Computed values

1. bare Ru(0001), reaction HfI4 → HfI4* (between the inhibitors) at a full inhibitor layer of ethanol (bound by EtOH → C2H5O* + ½ H2; 5.7 per nm²), less one molecule per cell,, 1.57 nm² cell, gas at 10 Pa: transition-state theory on r2SCAN+rVV10 (remark: not checked against measurements; from a constrained structure, not a true saddle; the inhibitors move aside, over an unknown barrier; the top may be a constrained point on the way into the layer; with estimated vibrations) Arrhenius activation energy of the surface reaction starting from the adsorbed state at 250 °C 0.01 eV, log₁₀ of the Arrhenius prefactor for the surface reaction starting from the adsorbed state, in s⁻¹, at 250 °C 12.1, log10 of the rate constant from the adsorbed state in s⁻¹ at 250 °C 11.9, log10 of the reverse rate constant in s⁻¹ at 250 °C -18.4, lg of the reactive collision probability at the surface at 250 °C -2.3
2. amorphous HfO2 surface bearing 6.7 OH groups per nm², reaction O-H* + MoO2Cl2 → O-MoO2Cl* + HCl at a full inhibitor layer of aniline (bound by aniline + OH* → C6H6N* + H2O; 4.2 per nm²), less one molecule per cell,, 1.19 nm² slab cell, gas phase at 10 Pa: transition-state theory on optB88-vdW//r2SCAN+rVV10 (remark: not checked against measurements; a higher saddle may lie on the way; one patch of a glass that a learned potential made; with estimated vibrations) Arrhenius activation energy of the surface reaction starting from the adsorbed state at 400 °C 1.05 eV, log10 of the rate constant from the adsorbed state in s⁻¹ at 400 °C 5.3, lg of the reactive collision probability at the surface at 400 °C -4.5
3. amorphous Al2O3 surface bearing 7.2 OH groups per nm², reaction W(CO)6 → W(CO)5* + CO, 1.11 nm² slab cell, gas phase at 10 Pa: transition-state theory on HSE06-D3(BJ)//r2SCAN+rVV10 (remark: r2SCAN+rVV10 missed its lab check on sticking probabilities; includes a surface proton's move; one patch of a glass that a learned potential made; other bonds change too; the slab has a lower form) Arrhenius activation energy of the surface reaction starting from the adsorbed state at 250 °C 1.36 eV, log10 of the rate constant from the adsorbed state in s⁻¹ at 250 °C -0.2
4. methylated amorphous SiO2 (a model of SiOCH), with 2.8 Si-CH3 and 1.4 OH per nm², reaction OH* + BuNH2 → C4H10N* + H2O (BuNH2 = butylamine), 1.45 nm² cell, gas at 10 Pa: transition-state theory on HSE06-D3(BJ)//r2SCAN+rVV10 (remark: r2SCAN+rVV10 missed its lab check on sticking probabilities; one patch of a glass that a learned potential made; the slab may have a lower form) Arrhenius activation energy of the surface reaction starting from the adsorbed state at 250 °C 1.53 eV, log10 of the rate constant from the adsorbed state in s⁻¹ at 250 °C -2.3, log10 of the reverse rate constant in s⁻¹ at 250 °C 3.7, lg of the reactive collision probability at the surface at 250 °C -10.4
5. W(110) (clean surface), reaction Mo(CO)6 → Mo(CO)6* (between the inhibitors) at a full inhibitor layer of bis(dimethylamino)dimethylsilane (bound by SiMe2(NMe2)2 → SiC4H12N* + C2H6N*; 1.3 per nm²), 1.48 nm² slab cell, gas phase at 10 Pa: transition-state theory on optB88-vdW//r2SCAN+rVV10 (remark: not checked against measurements; from a constrained structure, not a true saddle; the inhibitors move aside, over an unknown barrier; the top may be a constrained point on the way into the layer; with estimated vibrations) Arrhenius activation energy of the surface reaction starting from the adsorbed state at 250 °C 0.49 eV, log10 of the rate constant from the adsorbed state in s⁻¹ at 250 °C 5.6, log10 of the reverse rate constant in s⁻¹ at 250 °C -10.4, lg of the reactive collision probability at the surface at 250 °C -6.6
6. Mo(110) (clean surface), reaction MoO2(acac)2 → C10H13MoO6* + H* (by C-H scission; MoO2(acac)2 = bis(acetylacetonato)dioxomolybdenum) at a full inhibitor layer of acetylacetone (enol) (bound by Hacac → C5H7O2* + ½ H2; 3.3 per nm²), less one molecule per cell,, 1.54 nm² slab cell, gas phase at 10 Pa: transition-state theory on r2SCAN+rVV10 (remark: not checked against measurements; the inhibitors move aside, over an unknown barrier; with estimated vibrations) Arrhenius activation energy of the surface reaction starting from the adsorbed state at 250 °C 0.62 eV, log₁₀ of the Arrhenius prefactor for the surface reaction starting from the adsorbed state, in s⁻¹, at 250 °C 13.1, log10 of the rate constant from the adsorbed state in s⁻¹ at 250 °C 7.2, log10 of the reverse rate constant in s⁻¹ at 250 °C 6.2, lg of the reactive collision probability at the surface at 250 °C 0.0
7. amorphous Si3N4 with 4.3 NH2 and 4.3 NH per nm², reaction N-H* + Ru(tmm)(CO)3 → N-Ru(CO)3(tmm·H)* (Ru(tmm)(CO)3 = tricarbonyl(trimethylenemethane)ruthenium) at a full inhibitor layer of dichlorodimethylsilane (bound by SiMe2Cl2 + H* → SiC2H6Cl* + HCl; 2.6 per nm²), 1.16 nm² cell, gas at 10 Pa: transition-state theory on rev-vdW-DF2//r2SCAN+rVV10 (remark: not checked against measurements; from a constrained structure, not a true saddle; its edge-sharing tetrahedra may be unusually reactive; one patch of a glass that a learned potential made; the slab has a lower form; with estimated vibrations) Arrhenius activation energy of the surface reaction starting from the adsorbed state at 250 °C 2.70 eV, log10 of the rate constant from the adsorbed state in s⁻¹ at 250 °C -12.8, log10 of the reverse rate constant in s⁻¹ at 250 °C 12.3, log10 of the forward rate per site in s⁻¹ at 250 °C, ignoring the reverse reaction -22.5
8. Cu(111) (clean surface), reaction Ru(tmm)(CO)3 → Ru(CO)3* + tmm* (Ru(tmm)(CO)3 = tricarbonyl(trimethylenemethane)ruthenium) at a full inhibitor layer of hexanethiol (bound by HexSH → C6H13S* + ½ H2; 6.1 per nm²), 1.48 nm² slab cell, gas phase at 10 Pa: transition-state theory on optB88-vdW//r2SCAN+rVV10 (remark: not checked against measurements; from a constrained structure, not a true saddle; the inhibitors move aside, over an unknown barrier; with estimated vibrations) Arrhenius activation energy of the surface reaction starting from the adsorbed state at 250 °C 8.12 eV, log10 of the rate constant from the adsorbed state in s⁻¹ at 250 °C -64.9, lg of the reactive collision probability at the surface at 250 °C -80.0
9. TiN(100) (clean surface), reaction [C4H9S]* + Ru(dmbd)(CO)3 → [C4H9S]Ru(dmbd)(CO)2* + CO (Ru(dmbd)(CO)3 = tricarbonyl(2,3-dimethylbutadiene)ruthenium) at a full inhibitor layer of butanethiol (bound by BuSH → C4H9S* + ½ H2; 5.6 per nm²), 1.78 nm² slab cell, gas phase at 10 Pa: transition-state theory on optB88-vdW//r2SCAN+rVV10 (remark: not checked against measurements; from a constrained structure, not a true saddle; its electronic state is in doubt; the reference layer relaxed to a lower form; with estimated vibrations) Arrhenius activation energy of the surface reaction starting from the adsorbed state at 250 °C 5.18 eV, log10 of the rate constant from the adsorbed state in s⁻¹ at 250 °C -38.8